DFT results

Crystal; Space group; Case; Theory; Remark; Result
the gas-phase dissociation Zr(MeCp)2Me(OMe) → Zr(MeCp)Me(OMe) + MeCp; -; -; r²SCAN-D4//ωB97X-D3(BJ); not checked against measurements; bond dissociation energy at 0 K 3.69 eV
gas-phase abstraction pathway from VOCl3 + H to VOCl2 + HCl; -; -; transition-state theory with Eckart tunneling on ωB97M-V//ωB97X-D3(BJ); "not checked against measurements; a lower saddle may exist"; "log10 of the rate constant in cm³ molecule⁻¹ s⁻¹ (100 °C, high-pressure limit) -12.7; log10 of the rate constant in cm³ molecule⁻¹ s⁻¹ (200 °C, high-pressure limit) -12.1; log10 of the rate constant in cm³ molecule⁻¹ s⁻¹ (300 °C, high-pressure limit) -11.7; log10 of the rate constant in cm³ molecule⁻¹ s⁻¹ (400 °C, high-pressure limit) -11.3"
clean (100) surface of TiN; -; "reaction [C6H5N]H* + TiCl4 → [C6H5N]TiCl3* + HCl at a full inhibitor layer of aniline (bound by aniline → C6H6N* + ½ H2; 4.5 per nm²), less one molecule per cell,, at a gas pressure of 10 Pa, in a 1.78 nm² simulation cell"; transition-state theory on r²SCAN+rVV10; "not checked against measurements; a lower path may exist; from a constrained structure, not a true saddle; the top may be a constrained point on the way into the layer; with estimated vibrations"; "Arrhenius activation energy of the reaction from the adsorbed state (250 °C) 2.64 eV; log10 of the prefactor of the reaction from the adsorbed state in s⁻¹ (250 °C) 13.5; log10 of the rate constant of the reaction from the adsorbed state in s⁻¹ (250 °C) -11.9; log10 of the reaction probability per collision (250 °C) -4.3"
near-interface Ge dangling bond with three O back-bonds at GeO2/Ge(001); -; 3.7 Å into the amorphous GeO2 from interface 2, total charge 0, reaction: Ge• + H2 → Ge-H + H; HSE06 + transition-state theory with a kT/h prefactor; "one path at one site in one model; not checked against measurements"; "log10 of the zero-point-corrected forward rate per second (at 125 °C) -1.2; log10 of the zero-point-corrected forward rate per second (at 400 °C) 4.8; log10 of the zero-point-corrected reverse rate per second (at 125 °C) 10.4; log10 of the zero-point-corrected reverse rate per second (at 400 °C) 11.7"
(2×2)-O_hcp/Ru(0001) at θ_O = 0.25; -; "surface O atom (bonded to 3 Ru, and to Si of the adsorbate; 0.2 Å above the adsorbate-free surface's top heavy atom) beside reacted SiHMe3 (split into C3H9Si (on O) and H (on Ru)), surface coverage 0.99 nm⁻²"; r²SCAN+rVV10; other products may be lower; "shortest bond length O-Ru 2.12 Å; longest bond length O-Ru 2.15 Å; bond length O-Si (to the adsorbate) 1.70 Å"
the aqueous cleavage of the Si-N bond of Si(NH2)3-NH2 (a cluster model of silicon nitride) by HF with H3PO4; -; 3 further explicit waters, etchant at 1 mol/L, its parts already together, associative path; ωB97M-V/SMD//B3LYP-D4; "this method missed its lab check; in ωB97M-V/SMD it lies below a neighboring minimum, so is no barrier from that side"; Gibbs energy of the second transition state relative to the separated reactants (H transfer, 25 °C) -86.0 kJ/mol
vacancy-compensated Be-doped wurtzite Al0.75Sc0.25N (Be on 18.8% of cation sites, vacancies on 6.25% of N sites); -; fully relaxed, single Al27Sc12Be9N45 SQS; PBEsol; -; longitudinal sound speed along c at open circuit 8.21 km/s
ferroelectric lithium metatantalate; R3c, No. 161; point defect H_{O}; r²SCAN; -; Bader charge of the H atom (defect charge +1) -0.63 e
4H-SiC(0001), with one H on each top Si atom; -; band of the antisymmetric Mo-O stretch of O bonded to Mo (one mode per cell) at the reacting site after the step Si-H* + MoO2Cl2 → Si-MoO2Cl* + HCl, 1.0 nm² cell; r²SCAN+rVV10; the product may have lower forms; "harmonic wavenumber 986 cm-1; harmonic wavenumber with D in place of H 986 cm-1"
Si adatom on the Si-terminated (110) surface of I4/mmm Pt2Si; -; unreconstructed surface, lowest-energy termination; RPBE; the same calculation in r2SCAN missed its lab check on pure metals' adatoms; "migration barrier (along [-110]) 0.13 eV; activation energy of diffusion, formation plus migration (along [-110], stoichiometric crystal at 300 °C) 1.71 eV; migration barrier (across [-110]) 0.20 eV; activation energy of diffusion, formation plus migration (across [-110], stoichiometric crystal at 300 °C) 1.79 eV"
gaseous TiF(OH)3⁺; -; doublet, cation of: fluorotrihydroxotitanium; ωB97X-D3(BJ); -; "Hirshfeld charge on the Ti atom 0.88 e; Hirshfeld charge on the F atom -0.18 e; least positive Hirshfeld charge on one hydroxo ligand -0.02 e; most positive Hirshfeld charge on one hydroxo ligand 0.34 e; Hirshfeld spin population on the Ti atom 0.00; Hirshfeld spin population on the F atom 0.00"
CoSi2; Fm-3m; free-standing 2.45 nm thick (111) film, 24 atomic layers, both faces Si-terminated and cut 0.77 Å above the next Co layer, 300 K, current along [1-21]; PBEsol on rescaled r²SCAN geometries; not checked against measurements; "ballistic conductance per width 24.5 G₀/nm; ballistic conductance per cross-sectional area 0.774 ×10¹⁵ S/m²; ratio to the bulk's ballistic conductance per area 0.946; ratio to the bulk's conductivity (at the same constant relaxation time) 0.763"
one Mg atom on free-standing pristine monolayer GaS; -; where it lands; r²SCAN+rVV10; this method missed its lab check; distance from the sheet's mid-plane 5.59 Å
InGaZnO4 with an amorphous structure; -; "O atom (bonded to 1 In, 1 Ga and 2 Zn; 3.68 Å from the defect) at an O vacancy (charge +2; the missing O was bonded to 2 In and 1 Zn; nearest metals Zn at 2.0 Å, In at 2.1 Å, In at 2.3 Å, Zn at 2.7 Å and Zn at 3.1 Å)"; LAK on r²SCAN geometries; "such values missed their lab check; a learned potential made the glass; the sign means little, as η is near 1"; quadrupole coupling C_Q of ¹⁷O 2.09 MHz
gaseous InMe2Ph⁻; -; doublet, anion of: dimethyl(phenyl)indium; ωB97X-D3(BJ); -; "Hirshfeld charge on the In atom 0.15 e; Hirshfeld charge on each methyl ligand -0.34 e; Hirshfeld charge on the phenyl ligand -0.46 e; Hirshfeld spin population on the In atom 0.73; Hirshfeld spin population on each methyl ligand 0.09; Hirshfeld spin population on the phenyl ligand 0.10"
molybdenum oxide tribromide; P2_1/c, No. 14; -; rev-vdW-DF2; "not checked against measurements; open d shells are described poorly without a U"; harmonic enthalpy of formation at 298 K (from solid Mo and O2 gas at 1 bar and Br2 gas at 1 bar) -1.139 eV/atom
bare Si0.5Ge0.5(100), with buckled dimers (p(2×2)); -; one impact of a neutral 50 eV Ar atom, incident at 75° from the normal, on a line that passes 1.98 Å from Ge at the top and 1.95 Å from Si 0.9 Å below the top, slab at 0 K, at the moment of the greatest force on the projectile; r²SCAN molecular dynamics; one trajectory, not a mean; "force on the projectile 9.3 eV/Å; distance from the projectile to the nearest Ge atom 2.06 Å; depth of the projectile (below the host's highest atom, negative above it) -1.44 Å; kinetic energy of the projectile 45.46 eV"
amorphous mixed oxide of indium, gallium and zinc in the atomic proportions 10:1:1; -; O atom (bonded to 4 In at 2.15 to 2.21 Å), defect-free, melt-quenched sample 4; LAK on r²SCAN geometries; "such values missed their lab check; a learned potential made the glass; the sign means little, as η is near 1"; quadrupole coupling C_Q of ¹⁷O -0.93 MHz
C_Te defect in a free-standing 2H-MoTe2 monolayer; -; -; r²SCAN+rVV10 + spin-orbit coupling; such values missed their lab check; "transition level above valence band (0/-1) 0.84 eV; transition level below conduction band (0/-1) 0.20 eV; transition level relative to the vacuum level (0/-1) -4.11 eV; transition level above valence band (-1/-2) 1.49 eV; transition level below conduction band (-1/-2) -0.46 eV; transition level relative to the vacuum level (-1/-2) -3.45 eV"
polar Pca2₁ HfO2 with cation-site fractions of 3.12% Al and 3.12% Nb; -; fully relaxed, single Hf30AlNbO64 SQS; r²SCAN+rVV10; -; "effective coordination number of Al 5.5; mean bond length of Al 1.967 Å; effective coordination number of Hf 6.7; mean bond length of Hf 2.128 Å; effective coordination number of Nb 6.5; mean bond length of Nb 2.042 Å"
Cu(cyclo[CCH2CH2CHCHCH2CH2CH])(hfac) adsorbed on Al-terminated θ-CuAl2(001); -; hfac: hexafluoroacetylacetonate; rev-vdW-DF2; the surface itself rearranges; "Cu-O bond length within the adsorbate 2.12 Å; longest C-F bond length within the adsorbate 1.37 Å"
Ba-substituted perovskite SrTiO3 (1 Ba on Sr sites per 4 formula units); -; (001) film at 0% biaxial strain, space group Pm, pseudocubic axes a ≤ b, single domain at 0 K and fixed strain; PBEsol; "the same calculation in r2SCAN+rVV10 missed its lab check; functionals disagree over twofold along one direction; for one orientation of the dopants; the cell is polar, so this may be a frozen ferroelectric's response; omits the quantum motion that keeps real SrTiO3 non-polar"; "mean static permittivity 187; static permittivity normal to the film 210; static permittivity along a 176; static permittivity along b 176; static permittivity along c 210"
first intermediate in the aqueous oxidation of the Ge-Si bond of Ge(SiH3)2(OH)-SiH3 (a cluster model of SiGe) by HO2⁻; -; "3 further explicit waters, etchant at 1 mol/L, multistep oxidation; at this point: with the bond whole"; B3LYP-D4/C-PCM; -; Ge-Si distance (bond to the leaving group) 2.412 Å
zinc-blende-type AlN alloyed with Sr and Sn at cation fractions of 16.7% and 16.7%, respectively; -; fully relaxed, single Al32Sr8Sn8N48 SQS; HSE06 on r²SCAN+rVV10 geometries; this method missed its lab check; calculated band gap (counting any defect levels) 1.89 eV